First-principles data

r2SCAN on HSE06 geometries predicts that Hf on Al's site next to Zn on Al's site in wurtzite AlN (space group P63mc) (charge +1, spin 1/2, about Cs symmetry, nucleus: Al with 4 N at 1.89 to 1.90 Å, 2.89 Å from the atom with the most spin) (remark: the isotropic part lacks core polarization) has an isotropic ²⁷Al hyperfine coupling a of 5.66 MHz and an axial ²⁷Al hyperfine coupling b (A∥ = a + 2b) of 0.38 MHz.